1. InBiS₂ (space group C2/m): r²SCAN+rVV10 (remark: metallic, and in good metals electrons carry most of the heat) Pugh's ratio B/G 3.36, longitudinal wave velocity 3.36 km/s, shear wave velocity 1.55 km/s, mean sound velocity vm 1.75 km/s, Debye characteristic temperature 174 K, minimum lattice thermal conductivity 0.40 W m⁻¹ K⁻¹
2. NiPS (space group P21/c): r2SCAN meta-GGA principal component of the electric field gradient at the sulfur site 9.53 ×10²¹ V/m², asymmetry parameter of the electric field gradient at S 0.56, unsigned quadrupole coupling constant (QCC) of S 16.0 MHz, highest-frequency S NQR line 8.41 MHz
3. ZnAgZr₂ (space group P4mm): r2SCAN meta-GGA Zr 4d orbital occupancy per atom 3.2, band center ε_4d − EF of occupied Zr states -1.51 eV, Ag 4d orbital occupancy per atom 9.8, band center ε_4d − EF of occupied Ag states -5.20 eV, Zn 3d orbital occupancy per atom 10, band center ε_3d − EF of occupied Zn states -7.50 eV
4. SrPdAuGa2 (space group P4/nmm): r2SCAN meta-GGA orbital-resolved DOS at EF for Sr 4d (eV⁻¹ per Sr atom) 0.52, orbital-resolved DOS at EF for Pd 4d (eV⁻¹ per Pd atom) 0.21, orbital-resolved DOS at EF for Au 5d (eV⁻¹ per Au atom) 0.10, orbital-resolved DOS at EF for Ga 4s (eV⁻¹ per Ga atom) 0.056, orbital-resolved DOS at EF for Ga 4p (eV⁻¹ per Ga atom) 0.60